Computed values

Ni3Ge in P63/mmc by DFT (r2SCAN) -> dω/dP of the highest-frequency Γ-point mode 3.13 cm⁻¹ per GPa, mode Grüneisen parameter γ_i for the highest zone-centre optical mode 2.20, pressure derivative of the highest Raman-active phonon frequency 3.16 cm⁻¹ per GPa, smallest zone-centre mode Grüneisen parameter γ_i (ω > 50 cm⁻¹) 1.66, bulk modulus from hydrostatic compression 218 GPa, highest Γ-point phonon frequency without LO–TO splitting 310 cm^-1